Simulation summary

compound	space group	theory	result
monoclinic Ba8AgSn2	C2/m	DFT-r2SCAN	net magnetic moment μ 0.00 μB/atom
EuPdP	P63/mmc	DFT-r2SCAN	average Bader charge of Eu 1.48 e; average Bader charge of Pd -0.56 e; average Bader charge of P -0.92 e
triclinic As2Te3O11	P-1	r2SCAN+rVV10 shifted to the HSE06 gap	n∞ 2.00; ion-clamped dielectric constant 4.00; refractive index n (λ = 589 nm) 2.05; Δn(λ → ∞) 0.201; optical birefringence at 589 nm 0.228; Abbe number Vd 27
cubic Na10CaSi12	I-43m	DFT-r2SCAN	smallest silicon–silicon separation d_min 2.44 Å; closest Ca–Si contact distance 2.91 Å; closest Na–Si contact distance 3.07 Å
orthorhombic VCuZn6	Amm2	DFT-r2SCAN	average Bader volume per V atom 11.9 Å³; average Bader volume per Cu atom 13.6 Å³; average Bader volume per Zn atom 14.1 Å³
TlTcH2Cl8	C2/m	r2SCAN+rVV10	Néel transition temperature 77 K; mean-field estimate of the ordering temperature 180 K; Curie-Weiss temperature θCW 138 K; bandwidth of the spin-wave dispersion 88 meV; max. magnon speed 18 km/s; minimum spin-wave velocity 3.0 km/s
orthorhombic Fe3Zn13	Amm2	DFT-r2SCAN	largest on-site spin moment (sphere-integrated) 2.75 μB
W3Te4Se2	P3m1	r2SCAN + SOC	spin-orbit-induced spin splitting in the valence band 14 meV; SOC-induced conduction-band spin splitting 18 meV